With PBEsol, for the best-conducting or the mean polarisation, we obtain for Li2AuSn in #216 (wavelength: 633, thickness: 10) an energy of the lowest plasmon for the best-conducting or the mean polarisation of 2.12 eV.
With r2SCAN, we obtain for scheelite ThGeO4 an electronic permittivity of 4.11, a lowest optical vibration at Γ of 112 cm⁻¹, a highest vibration at Γ, with the longitudinal shift of 803 cm⁻¹ and a mean frequency of the polar vibrations of 183 cm⁻¹.
With r2SCAN, we obtain for Gd2Os3Al in P63/mmc a largest atomic moment of 7.20 μB, a magnetisation of 1.35 T and a size of the spin polarisation at Fermi level of 38 %.
With r2SCAN, we obtain for the (100) surface of Fe8Co in I4/mmm a work function of 3.72 eV.